First-principles data

| compound | space group | case | method | remark | result |
|---|---|---|---|---|---|
| amorphous In-Zn oxide (In:Zn = 5:1) | - | In atom (bonded to 5 O; 3.15 Å from the defect) at an O vacancy holding one H (charge -1; as H on metal; the missing O was bonded to 3 In; nearest metals In at 1.9 Å, In at 2.0 Å, In at 2.4 Å, In at 2.7 Å and Zn at 4.0 Å) | LAK on r2SCAN geometries | such values missed their lab check, which had only other elements; a learned potential made the glass; the structure isn't a minimum in HSE06; it may ionize in a larger cell; metals trap two of the electrons, and in HSE06 such forms are almost never as stable as charge +1 | ¹¹⁵In quadrupolar coupling constant C_Q 309 MHz |
| Ta(NH3)Br3* → Ta(HBr)(NH2)Br2* on the N-terminated ε-TaN(10-11) surface | - | - | RPBE//rev-vdW-DF2 | this method puts whole depositions too far uphill | reaction energy at infinite separation of the adsorbed species 1.36 eV |
| adsorbed AlF2I on Al/Rh-terminated RhAl(110) | - | - | RPBE//rev-vdW-DF2 | the same calculation in rev-vdW-DF2 missed its lab check; a pose with a barely broken bond is lower; some starts fell apart, so it may be short-lived | energy of adsorption (negative = exothermic) -1.26 eV; formation energy taking Al(s), HF(g), HI(g) and H2(g) as the reference states -4.50 eV |
| gaseous SiMeCl | - | name: chloro(methyl)silicon | binary-encounter-Bethe (BEB) theory on Hartree-Fock orbitals with an ωB97M-V threshold | not checked against measurements | electron-impact TICS at 70 eV 9.60 Å²; electron-impact TICS at 100 eV 9.06 Å²; electron-impact TICS at 200 eV 6.86 Å²; electron-impact TICS at 500 eV 3.87 Å²; electron-impact TICS at 1000 eV 2.31 Å² |
| amorphous In-Ga-Zn oxide (In:Ga:Zn = 1:3:6) | - | Zn atom (bonded to 4 O at 1.93 to 2.04 Å), defect-free, quenched sample 1 | r2SCAN meta-GGA | such values missed their lab check; a learned potential made the glass | C_Q(⁶⁷Zn) -15.0 MHz; quadrupolar asymmetry 0.60 |
| 4H-silicon carbide | P63mc | B–O complex (BSi–OC), 4H polytype, charge 0, spin 1/2, on the hexagonal site of C and the quasi-cubic site of Si, about Cs symmetry, nucleus: C with 4 Si at 1.88 to 1.92 Å, 4.41 Å from the atom with the most spin | PBEsol on HSE06 geometries | - | A_iso(¹³C) 24.3 MHz; dipolar ¹³C hyperfine coupling constant T (A∥ = a_iso + 2T) 1.06 MHz; Voronoi atomic spin population ρ 0.014 electrons |
| clean TiN(100) surface | - | reaction [C2H6N]* + Ru(chd)(CO)3 → [C2H6N]Ru(chd)(CO)2* + CO (Ru(chd)(CO)3 = tricarbonyl(1,3-cyclohexadiene)ruthenium) at a full inhibitor layer of bis(dimethylamino)dimethylsilane (bound by SiMe2(NMe2)2 → SiC4H12N* + C2H6N*; 1.1 per nm²), less one molecule per cell,, 1.78 nm² periodic slab, gas held at 10 Pa | transition-state theory on optB88-vdW//r2SCAN+rVV10 | not checked against measurements; from a constrained structure, not a true saddle; with estimated vibrations | lg(k/s⁻¹) for the reaction starting from the adsorbed state, 250 °C -7.9 |
| α-cristobalite SiO2(101) with 4.9 single silanols per nm² | - | C atom (in C16H41N4Nb; bonded to 2 H, N and C; C-N 1.46 Å, C-C 1.53 Å; one of 5 alike) of reacted Nb(NtBu)(NEt2)3 (turned into C16H41N4Nb (with H2 from the slab, on O)), coverage 0.61 per nm² | r2SCAN+rVV10 | other products may be lower | minimum bond distance r_min(C–H) 1.09 angstrom; longest C-H bond distance 1.10 angstrom; height along the surface normal, measured from the adsorbate-free slab's topmost heavy atom 5.0 angstrom |
| Ir (single atom) / free-standing pristine 1L 1H-MoTe2 | - | - | RPBE on r2SCAN+rVV10 geometries | not checked against measurements; a trap on the path costs more to leave | trans-sheet penetration energy barrier measured from the as-landed position 0.36 eV |
| gas-phase dissociative ionization e⁻ + Sn(SMe)4 → Sn(SMe)3⁺ + SMe + 2 e⁻ | - | - | PBE0-D3(BJ)//ωB97X-D3(BJ) | not checked against measurements | thermodynamic threshold (T = 0 K) 9.26 eV |
| (001)-oriented polar orthorhombic ZrO2 (space group Pca2_1) between short-circuited tungsten-terminated WN(0001) electrodes | - | 8 cation planes thick, NiAs-type WN strained to fit the film, abrupt single-domain model, polarization counted from cubic fluorite, at the interface that the polarization points toward | r2SCAN+rVV10 | not checked against measurements; the electrode is strained by up to 6.8% | interplanar distance from the film's interfacial cation layer to the nearest electrode plane 2.62 angstrom; first-layer buckling of the electrode 0.12 angstrom; areal charge density σ of the nearer electrode half from Bader analysis -0.34 e/nm²; average net charge on the film's outermost oxygen atoms from Bader analysis -1.24 e; height of the film's outermost O atom relative to its last cation plane 0.55 angstrom |
| the gas-phase reaction InBr3(py) → InBr3 + pyridine | - | py: pyridine | ωB97M-V//PBE0-D3(BJ) | this method missed its lab check | ΔH_diss(298 K) of the bond 127.3 kJ/mol; Gibbs free energy of reaction at 298 K and 1 bar 82 kJ/mol; Gibbs free energy of reaction at 500 K and 1 bar 48 kJ/mol; Gibbs free energy of reaction at 700 K and 1 bar 14 kJ/mol |
| wurtzite gallium(III) nitride | - | Rh interstitial (Rh_i), total magnetic moment 1 μB for q = 0 and 0 μB for q = -1, metastable configuration at q = 0 | r2SCAN + one-dimensional multiphonon theory with HSE06 coupling | from an extrapolated curve; other routes probably dominate; such values missed their lab check badly, and real capture can be far faster | direct multiphonon-emission cross section for valence-band hole capture at 300 K, q = -1 1.5e-21 cm² |
| otherwise H-covered Si(001)-2×1 | - | reaction Ge2H6(g) → GeH3* + GeH3* (dissociative adsorption; GeH3 goes to the Ga atom and GeH3 to the Si atom) at the two atoms of one dimer (bare Si and bare Ga), 2.36 nm² cell | HSE06-D3(BJ)//r2SCAN+rVV10 | not checked against measurements | ΔE_ads before reaction (negative if bound) -0.74 eV; energy of reaction, from isolated reactants to product -1.23 eV |
| InGaZnO4 | P2/m | W on In's site next to a vacancy of Ga, Ga and Zn ordered in rows, charge +1, spin 1/2, on the In site with 6 O at a mean 2.19 Å, about C1 symmetry, nucleus: In with 6 O at 2.14 to 2.21 Å, 4.85 Å from the atom with the most spin | DD-PBE0 on HSE06 geometries | not fully relaxed | quadrupolar coupling constant C_Q of ¹¹⁵In 207 MHz; Voronoi atomic spin population ρ 0.000 electrons |
| Rh(C2H5)F5(a) → Rh(C2H4)F5(a) + H(a) on the Rh(111) facet | - | - | optB88-vdW//rev-vdW-DF2 | the same calculation in rev-vdW-DF2 missed its lab check; further bonds break past the saddle | transition-state energy relative to the adsorbed reactant 1.01 eV |
| gaseous AuMe(NH3) | - | name: ammine(methyl)gold | binary-encounter-Bethe (BEB) theory on Hartree-Fock orbitals with an ωB97M-V threshold | not checked against measurements; Hartree-Fock's electronic state may differ from DFT's | Maxwellian electron-impact ionization rate coefficient at T_e = 2 eV 5.4e-16 m³/s; Maxwellian electron-impact ionization rate coefficient at T_e = 3 eV 3.6e-15 m³/s; Maxwellian electron-impact ionization rate coefficient at T_e = 5 eV 2e-14 m³/s; Maxwellian electron-impact ionization rate coefficient at T_e = 10 eV 9.6e-14 m³/s |
| the gas-phase ion-pair formation e⁻ + Ni(OH)(Me-amd) → Ni(Me-amd)⁺ + OH⁻ + e⁻ | - | Me-amd: N,N'-dimethylacetamidinato | PBE0-D3(BJ)//ωB97X-D3(BJ) | not checked against measurements | thermodynamic threshold (T = 0 K) 8.53 eV |
| CH3N(CH3)CH2CHN(CH3)CH3 adsorbed on the Si-terminated CoSi2(111) surface | - | - | RPBE//rev-vdW-DF2 | the same calculation in rev-vdW-DF2 missed its lab check | formation energy relative to CH4(g), NH3(g) and H2(g) 7.73 eV |
| amorphous In-Ga-Zn oxide (In:Ga:Zn = 1:4:1) | - | O atom (bonded to 1 In, 2 Ga and 1 Zn at 1.86 to 2.33 Å), defect-free, quenched sample 1 | r2SCAN with semicore states | such values missed their lab check; a learned potential made the glass | electric quadrupole coupling constant C_Q of the O-17 nucleus -3.40 MHz |
| aluminium oxide | - | O primary knock-on atom (PKA), α-Al2O3 structure type, 4 coordinating Al atoms, supercell of 190 atoms at 0 K, momentum imparted along [-0.57 1 -0.43 -0.25], 48° from the vector to a coordinating atom, O atom 4.5 Å ahead lying 1.1 Å off the recoil line | r2SCAN molecular dynamics | this method missed its lab check in oxides | displacement threshold T_d for residual damage of any type 31.1 eV; TDE for Frenkel pair production (PKA or any other atom) 31.1 eV |
| gas-phase dissociative ionization e⁻ + SiMe(OEt) → SiMe⁺ + OEt + 2 e⁻ | - | - | PBE0-D3(BJ)//ωB97X-D3(BJ) | not checked against measurements; a structure keeps a stray imaginary mode | thermodynamic threshold (T = 0 K) 11.55 eV |
| gas-phase dissociative attachment (e + CF3CHO → HCO + CF3⁻) | - | parent molecule: trifluoroacetaldehyde | ωB97M-V//ωB97X-D3(BJ) | not checked against measurements | thermodynamic threshold (T = 0 K) 1.72 eV |
| gas-phase dissociation MoO2(acac)2⁺ → MoO2(acac)⁺ + acac | - | acac: acetylacetonato | ωB97M-V//ωB97X-D3(BJ) | not checked against measurements | dissociation energy D_0 2.21 eV |
| polar o-ZrO2 with 3.12% of the cations replaced by Mg and 1.56% of the O sites left vacant as compensation | - | (111) film, -1% biaxial strain, Zr31MgO63 SQS cell, homogeneous polarization switching via the tetragonal phase | r2SCAN meta-GGA | the same calculation in r2SCAN+rVV10 missed its lab check; real films switch at far lower fields | intrinsic coercive field for forward switching, from the steepest slope of the energy path 8.7 MV/cm; intrinsic coercive field from the maximum slope of the switching path, backward 6.5 MV/cm |
| elemental silver | Fm-3m | Te_Ag at the (111) intrinsic stacking fault, referenced to the corresponding site in the bulk crystal | r2SCAN (VASP) | not checked against measurements | E_seg (hexagonal stacking, 1.2 Å from the fault midplane) -0.066 eV; site energy at 3.6 Å from the fault center (cubic stacking) -0.034 eV; site energy at 5.9 Å from the fault center (cubic stacking) -0.009 eV; site energy at 10.7 Å from the fault center (cubic stacking) -0.002 eV |
| Me3In on the clean (110) face of In0.5Ga0.5As | - | associative (non-dissociative) adsorption at 0.69 nm⁻² | r2SCAN+rVV10 in VASP | this method missed its lab check; partly dissociated, with a bond stretched by over 18%; the alloy is an ordered stand-in | adsorption energy, defined as E(adsorbate/surface) − E(surface) − E(free adsorbate) -1.55 eV |
| wurtzite AlN with Y on 16.7% of the cation sites, with the dopants filling whole columns along c | - | stress-free, Al40Y8N48 cell | HSE06 hybrid DFT | the same calculation in r2SCAN+rVV10 missed its lab check | ε∞ (E ⊥ c) 4.57; electronic dielectric constant along [0001] 4.61 |
| atomic Br surface species on the Si-terminated (110) face of Mo3Si | - | - | RPBE//rev-vdW-DF2 | the same calculation in rev-vdW-DF2 missed its lab check | energy of adsorption (negative = exothermic) -2.44 eV; formation energy ΔE_f with respect to gaseous HBr and H2 -0.85 eV |
| wurtzite BeO | P63mc | Si on Be's site, neutral, 1e20 defects/cm³ | HSE06 (partly with r2SCAN force constants) + T-matrix and Boltzmann transport | the same calculation in r2SCAN missed its lab check | average rate of phonon scattering by defects at 3 THz from bond-stiffness changes alone 28 ns⁻¹; average rate of phonon scattering by defects at 4 THz from bond-stiffness changes alone 190 ns⁻¹; average rate of phonon scattering by defects at 6 THz from bond-stiffness changes alone 170 ns⁻¹; average rate of phonon scattering by defects at 8 THz from bond-stiffness changes alone 150 ns⁻¹; average rate of phonon scattering by defects at 12 THz from bond-stiffness changes alone 130 ns⁻¹; average rate of phonon scattering by defects at 16 THz from bond-stiffness changes alone 140 ns⁻¹ |
| reaction Mo(CO)5(PF3)(g) + e⁻ → Mo(CO)5(g) + PF3⁺(g) + 2e⁻ | - | - | B2GP-PLYP-D3(BJ)//ωB97X-D3(BJ) | not checked against measurements | thermodynamic threshold (T = 0 K) 13.03 eV |
| interstitial H in amorphous In-Zn oxide (In:Zn = 1:3) | - | - | HSE06 (relaxed in HSE06) | a learned potential made the glass; not checked against measurements; leaves out levels buried in the valence band; some of its traps are shallow in r2SCAN, and may ionise in a larger cell | standard deviation over sites of the filled Kohn-Sham defect level (charge -1, as a hydroxyl beside two trapped electrons) 0.30 eV |